CuAu-ordered GaAlAs2 (space group P-4m2) by WC → calculated smallest direct gap 0.935 eV
VPd3 (space group Pm-3m) by rSCAN (remark: not the ground state) → magnetic moment 0.35 μB/atom
K3TaNb2O9 (space group P4mm), uniaxially strained by +2% along [110] by HSE06@PBE → calculated smallest direct gap 4.066 eV
GeSi7 (space group Pmm2) by GGA-PBEsol → lattice constant a 3.866 Å, lattice constant b 7.731 Å, lattice constant c 5.449 Å, density 2.745 g/cm³, mean distance to the nearest neighbour 2.357 Å, shortest distance from Ge to its first shell of neighbours 2.387 Å
W2MoSi6 (space group C222), +2.4% (100) biaxial strain, out-of-plane dimension fixed by MACE-MPA-0 (machine-learned potential) → lowest optical phonon at the zone centre (negative if imaginary) 106.0 cm⁻¹
K2CoNiF6 (space group P4/mmm) by GGA-PBEsol (remark: doubtful: the run may have ended in a false, metastable or unconverged electronic or spin state) → volume 12.9 Å³/atom
HfZrO4 (space group Pc), +0.5% biaxial strain in the (100) plane by GGA-PBE → calculated smallest direct gap 4.211 eV
SrHI (strontium hydride iodide) (space group P4/nmm) by GW (G0W0@PBE) → calculated band gap 4.71 eV
CaH2 (calcium hydride) (space group Fm-3m), P = 4.5 GPa by GGA-PBE → calculated band gap 0.00 eV
Zn3SeTe2 (space group P-3m1) by AM05 → volume 21.0 Å³/atom
PdNb2Te6, freestanding sheet by DFT-LDA → work function 4.97 eV
AgCuN (space group P-6m2) by RPBE → density of states within about 0.2 eV of the Fermi level 0.401 states/eV per atom, mean Fermi velocity 5.285 10⁵ m/s
RbAgF3 (space group Pm-3m), +0.5% uniaxial strain along [111] by DFT-LDA → lowest optical phonon at the zone centre (negative if imaginary) 73.11 cm⁻¹
Sn7Si (space group P3m1) by r²SCAN → calculated band gap 0.00 eV
Ti3Mn3InSb (space group Amm2), +1.6% biaxial strain in the (001) plane by optB88-vdW (remark: doubtful) → magnetic moment 0.54 μB/atom
δ-gallium selenide, uniaxially strained by +1% along [11-20] by MACE-MPA-0+D3(BJ) (machine-learned potential) → energy relative to the unstrained cell 0.603 meV/atom, uniaxial stress, positive in tension 0.774 GPa
SnP (tin monophosphide) (space group P-3m1) by PET-MAD-S 1.6 (machine-learned potential) → elastic constant C44 24.75 GPa, Poisson's ratio (Hill average) 0.312, longitudinal speed of sound in a polycrystal 3.608 km/s, transverse speed of sound in a polycrystal 1.888 km/s, elastic Debye temperature 213.6 K
MgSnO3 (space group R3m) by GGA-PBE → hole mass (harmonic mean over directions) 1.490 m_e
Hf2Zr2C3P (space group R-3m) by PET-MAD-S 1.6 (machine-learned potential) → lowest optical phonon at the zone centre (negative if imaginary) 83.39 cm⁻¹
CaMnAsBi (space group I4/mmm), (001)-plane biaxial strain: +1.5% by HSE03 (remark: doubtful: the step to a band edge, which was taken from another method's bands, may not hold here) → calculated band gap 0.34 eV
Li3NbS4 (space group P-43m), at the lattice parameters of Li3CrS4 by GGA-PBEsol → shear modulus (Hill average) 6.22 GPa, Young's modulus (Hill average) 16.40 GPa, elastic constant C11 38.74 GPa, elastic constant C12 3.20 GPa, elastic constant C44 2.51 GPa
CaZnSn2O6 (space group R3) by SevenNet-l3i5 (machine-learned potential) → bulk modulus 110 GPa
NiS (nickel(II) sulfide) (space group P4/nmm) by DFT-LDA → formation energy -0.43 eV/atom [experiment: NiS (α): formation enthalpy = -82 kJ/mol]
Al3PAsSb (space group Cm) by GGA-PBEsol (remark: doubtful) → mean electronic relative permittivity 10.09, long-wavelength refractive index (mean over directions) 3.177